Simulation summary

KNa2AsO4 [I-42m], (100) surface, 11.5 Å film | DFT (r2SCAN) | mean distance to the nearest neighbour: 1.958 Å | distance between the film's outermost nuclei: 10.34 Å | shortest distance between two atoms: 1.673 Å
NaYS2 [R-3m, #166], (11-20) facet, 6.0 Å film | DFT (r2SCAN) | mean distance to the nearest neighbour: 2.682 Å | distance between the film's outermost nuclei: 4.006 Å | shortest distance between two atoms: 2.600 Å
PdSn4 [Ccce, #68], (110) facet, 5.6 Å film | DFT (r2SCAN) | mean distance to the nearest neighbour: 2.695 Å | distance between the film's outermost nuclei: 4.622 Å | shortest distance between two atoms: 2.674 Å
Pt4SSe7 [Pm, #6], freestanding sheet, 1 layer | r2SCAN+D3(BJ) | mean distance to the nearest neighbour: 2.469 Å | height between the outermost atoms: 2.688 Å | lattice constant a: 6.349 Å | lattice constant b: 7.331 Å